Calculated properties

We ran DFT (LDA) on the ferroelectric orthorhombic phase of ZrO$_{2}$ with 12.5% Ge on cation sites, the dopants filling neighbouring cation layers perpendicular to [100] one after another (mechanically free Zr$_{28}$Ge$_{4}$O$_{64}$ cell, single-domain switching, spacer layers turning polar and polar layers nonpolar) (remark: not checked against measurements) and found that its energy barrier to polarisation reversal, ΔE$_{b}$ is 20.7 meV per formula unit, its end-point energy difference of the switching path (final minus initial) at fixed dopant arrangement is 3.0 meV per formula unit and its P$_{sp}$ (half the switching charge along c) is 40.5 μC cm⁻².
We ran scalar-relativistic MP2 on an isolated system of one neutral calcium atom and one neutral niobium atom (lowest state found, referenced to the free atoms) (remark: not checked against measurements) and found that its interatomic potential at 0.4 Å is 2762.6 eV, its interatomic potential at 0.45 Å is 1972.2 eV, its interatomic potential at 0.5 Å is 1454.8 eV, its interatomic potential at 0.6 Å is 842.9 eV, its interatomic potential at 0.7 Å is 513.7 eV and its interatomic potential at 0.8 Å is 316.4 eV.
When a native O interstitial (O$_\text{i}$) in monoclinic zirconium oxide [P2$_{1}$/c] (charge +1, spin 1/2, about C1 symmetry, nucleus: O with 3 Zr at 2.07 to 2.15 Å and 1 O at 2.24 Å, 2.24 Å from the atom with the most spin) is calculated with PBEsol on HSE06 geometries (remark: this charge is never the stable one), the isotropic ¹⁷O hyperfine constant A$_{iso}$ is -19.0 MHz, the anisotropic ¹⁷O hyperfine coupling constant b (A∥ = a + 2b) is -28.5 MHz, the ¹⁷O quadrupole coupling constant is -1.99 MHz and the net spin within the atom's Voronoi cell is 0.180 electrons.
We ran PBEsol with a finer k-mesh on r²SCAN+rVV10 geometries on an orthorhombic (Pca2_1) ZrO$_{2}$(001) ferroelectric capacitor with Ru(0001) electrodes at zero bias (abrupt-interface single-domain slab with 8 cation planes, film lattice imposed in plane on hcp Ru, zero of polarization at cubic fluorite) (remark: the same calculation in r2SCAN+rVV10 missed its lab check; the electrode is strained by up to 5.5%; includes any change in the interface's bonding) and found that its change in electron barrier height on polarisation reversal (pointing away from the electrode minus towards it) is -0.17 eV.
We ran a collision-limit estimate on ωB97M-V//PBE0-D3(BJ) on the gas-phase reaction SiCl(OiPr)3 → SiCl(OiPr)2 + OiPr (remark: not checked against measurements) and found that its log10 of an upper bound on the high-pressure rate constant in s⁻¹ at 200 °C is -37.0, its log10 of an upper bound on the high-pressure rate constant in s⁻¹ at 300 °C is -26.8 and its log10 of an upper bound on the high-pressure rate constant in s⁻¹ at 400 °C is -19.7.
When a Br atom (bonded to 3 Ru of the surface) of adsorbed atomic Br on Ru(0001), with a quarter layer of O in hcp hollows (2×2) (coverage 0.99 per nm²) is calculated with r²SCAN+rVV10, the min. Br-Ru bond length (to surface) is 2.60 Å, the length of the longest bond from bromine to surface ruthenium is 2.61 Å and the height relative to the topmost heavy atom of the surface before adsorption is 1.0 Å.
When an Ir-on-Si substitution (Ir$_\text{Si}$) in zinc-blende SiGe (ordered alloy, lowest-energy configuration for each charge state) is calculated with hybrid DFT (HSE06) (remark: the same atoms are lower as another defect; the spin is unsure; not checked against measurements), the (1−/0) thermodynamic transition level above the valence band edge is 0.84 eV, the pressure dependence of the (0/-1) level above E$_{V}$, d(E$_{T}$ − E$_{V}$)/dP is -4 meV/GPa and the rate of change with pressure of E$_{C}$ − E$_{T}$ for the (0/-1) level is -13 meV/GPa.
We ran harmonic transition-state theory on r²SCAN+rVV10//rev-vdW-DF2 on the CH$_{2}$C(N)CH$_{2}$O* + O* → CH$_{2}$C(N)CHO* + OH* step on the (111) surface of Cu (remark: the same calculation in rev-vdW-DF2 missed its lab check on barriers) and found that its log10 of the forward rate coefficient in s⁻¹ per surface site at 200 °C, for unit coverages of the reactants is 1.3, its log10 of the forward rate coefficient in s⁻¹ per surface site at 300 °C, for unit coverages of the reactants is 3.3, its log10 of the forward rate coefficient in s⁻¹ per surface site at 400 °C, for unit coverages of the reactants is 4.7 and its log10 of the reverse reaction rate per site in s⁻¹ at unit coverages and 300 °C is -1.0.